Calculated properties

a-SiO₂ terminated by OH at an areal density of 4.1 nm⁻², band of the bend of OH bonded to Si (mixed with the Si-O stretch of OH bonded to Si; the lower in wavenumber of 2 such; one mode per cell) at the reacting site after the step O-H* + SiMe3(NMe2) → O-SiMe2(NMe2)* + CH4, 1.5 nm² cell by PBEsol (remark: not checked against measurements; one small patch, and a learned potential made the glass; the product may have lower forms; rough, from few k-points) -> in-plane IR intensity per cell (x + y) 10 km/mol